Computed values

Boltzmann equation in PET-MAD, on a structure that the potential relaxed and DFT didn't predicts that BaGe(BO3)2 (R-3) (temperature: 300) has an isotropic average of the lattice thermal conductivity κ_l at 300 K from MLP-based BTE calculations of 4.36 W m⁻¹ K⁻¹, a κ_L along the highest-κ_L direction (BTE, MLIP, 300 K) of 4.94 W m⁻¹ K⁻¹, a min. principal κ_L (300 K, BTE, MLIP) of 3.19 W m⁻¹ K⁻¹, a ratio of κ_L along the most conductive direction to that along the least conductive at 300 K (Boltzmann transport, ML interatomic potential) of 1.55, a κ_L,avg (300 K, isotopically pure, BTE, MLIP) of 4.42 W m⁻¹ K⁻¹ and an avg. phonon linewidth/frequency (300 K, BTE, ML potential) of 2.1 %.

Boltzmann equation in PET-MAD, on a structure that the potential relaxed and DFT didn't predicts that cristobalite-like BPO4 (temperature: 300) has an isotropic average of the lattice thermal conductivity κ_l at 300 K from MLP-based BTE calculations of 46.12 W m⁻¹ K⁻¹, a κ_L along the highest-κ_L direction (BTE, MLIP, 300 K) of 48.36 W m⁻¹ K⁻¹, a min. principal κ_L (300 K, BTE, MLIP) of 41.63 W m⁻¹ K⁻¹, a ratio of κ_L along the most conductive direction to that along the least conductive at 300 K (Boltzmann transport, ML interatomic potential) of 1.16, a κ_L,avg (300 K, isotopically pure, BTE, MLIP) of 46.33 W m⁻¹ K⁻¹ and an avg. phonon linewidth/frequency (300 K, BTE, ML potential) of 0.7 %.

Boltzmann equation in PET-MAD, on a structure that the potential relaxed and DFT didn't predicts that Ba2ZnAs2 (Ibam) (temperature: 300) has an isotropic average of the lattice thermal conductivity κ_l at 300 K from MLP-based BTE calculations of 1.08 W m⁻¹ K⁻¹, a κ_L along the highest-κ_L direction (BTE, MLIP, 300 K) of 1.46 W m⁻¹ K⁻¹, a min. principal κ_L (300 K, BTE, MLIP) of 0.72 W m⁻¹ K⁻¹, a ratio of κ_L along the most conductive direction to that along the least conductive at 300 K (Boltzmann transport, ML interatomic potential) of 2.03, a κ_L,avg (300 K, isotopically pure, BTE, MLIP) of 1.08 W m⁻¹ K⁻¹ and an avg. phonon linewidth/frequency (300 K, BTE, ML potential) of 3.1 %.

Boltzmann equation in PET-MAD, on a structure that the potential relaxed and DFT didn't gives K2Pb2O3 (I2_13) (temperature: 300) an isotropic average of the lattice thermal conductivity κ_l at 300 K from MLP-based BTE calculations of 0.85 W m⁻¹ K⁻¹, a κ_L along the highest-κ_L direction (BTE, MLIP, 300 K) of 0.85 W m⁻¹ K⁻¹, a min. principal κ_L (300 K, BTE, MLIP) of 0.85 W m⁻¹ K⁻¹, a ratio of κ_L along the most conductive direction to that along the least conductive at 300 K (Boltzmann transport, ML interatomic potential) of 1.00, a κ_L,avg (300 K, isotopically pure, BTE, MLIP) of 0.85 W m⁻¹ K⁻¹ and an avg. phonon linewidth/frequency (300 K, BTE, ML potential) of 6.7 %.

Boltzmann equation in PET-MAD, on a structure that the potential relaxed and DFT didn't gives K3AuSn4 (Pmmn) (temperature: 300) an isotropic average of the lattice thermal conductivity κ_l at 300 K from MLP-based BTE calculations of 0.70 W m⁻¹ K⁻¹, a κ_L along the highest-κ_L direction (BTE, MLIP, 300 K) of 1.09 W m⁻¹ K⁻¹, a min. principal κ_L (300 K, BTE, MLIP) of 0.49 W m⁻¹ K⁻¹, a ratio of κ_L along the most conductive direction to that along the least conductive at 300 K (Boltzmann transport, ML interatomic potential) of 2.24, a κ_L,avg (300 K, isotopically pure, BTE, MLIP) of 0.70 W m⁻¹ K⁻¹ and an avg. phonon linewidth/frequency (300 K, BTE, ML potential) of 4.3 %.

Boltzmann equation in PET-MAD, on a structure that the potential relaxed and DFT didn't predicts that Fe2P-type BaCl2 (temperature: 300) has an isotropic average of the lattice thermal conductivity κ_l at 300 K from MLP-based BTE calculations of 0.70 W m⁻¹ K⁻¹, a κ_L along the highest-κ_L direction (BTE, MLIP, 300 K) of 0.73 W m⁻¹ K⁻¹, a min. principal κ_L (300 K, BTE, MLIP) of 0.69 W m⁻¹ K⁻¹, a ratio of κ_L along the most conductive direction to that along the least conductive at 300 K (Boltzmann transport, ML interatomic potential) of 1.05, a κ_L,avg (300 K, isotopically pure, BTE, MLIP) of 0.71 W m⁻¹ K⁻¹ and an avg. phonon linewidth/frequency (300 K, BTE, ML potential) of 6.9 %.

Boltzmann equation in PET-MAD, on a structure that the potential relaxed and DFT didn't gives Cs2Pt3Te4 (Fddd) (temperature: 300) an isotropic average of the lattice thermal conductivity κ_l at 300 K from MLP-based BTE calculations of 0.49 W m⁻¹ K⁻¹, a κ_L along the highest-κ_L direction (BTE, MLIP, 300 K) of 0.66 W m⁻¹ K⁻¹, a min. principal κ_L (300 K, BTE, MLIP) of 0.17 W m⁻¹ K⁻¹, a ratio of κ_L along the most conductive direction to that along the least conductive at 300 K (Boltzmann transport, ML interatomic potential) of 3.96, a κ_L,avg (300 K, isotopically pure, BTE, MLIP) of 0.50 W m⁻¹ K⁻¹ and an avg. phonon linewidth/frequency (300 K, BTE, ML potential) of 3.4 %.

Boltzmann equation in PET-MAD, on a structure that the potential relaxed and DFT didn't gives ThCu2P2 (P-3m1) (temperature: 300) an isotropic average of the lattice thermal conductivity κ_l at 300 K from MLP-based BTE calculations of 4.65 W m⁻¹ K⁻¹, a κ_L along the highest-κ_L direction (BTE, MLIP, 300 K) of 6.28 W m⁻¹ K⁻¹, a min. principal κ_L (300 K, BTE, MLIP) of 1.40 W m⁻¹ K⁻¹, a ratio of κ_L along the most conductive direction to that along the least conductive at 300 K (Boltzmann transport, ML interatomic potential) of 4.49, a κ_L,avg (300 K, isotopically pure, BTE, MLIP) of 4.68 W m⁻¹ K⁻¹ and an avg. phonon linewidth/frequency (300 K, BTE, ML potential) of 2.1 %.